DFT results

At the DFT-HSE06 level, the point defect Pr_{Sr} in orthorhombic SrBa₃O₄ [No. 65] (remark: further charges may be stable; 4f levels left out) shows a donor level (+/0) above Ev of 3.40 eV and a donor level (+/0) below Ec of 0.00 eV.
According to DFT-HSE06, the V_{Te}–In_{Cd} complex in sphalerite-type CdTe has a pairing energy (positive = bound) for Fermi energy at the valence band edge of -0.92 eV, a pairing energy (positive = bound) for Fermi energy at mid-gap of -0.13 eV, a pairing energy (positive = bound) for Fermi energy at the conduction band edge of 0.73 eV and a pairing energy (positive = bound) for neutral pair from neutral constituents of 0.62 eV.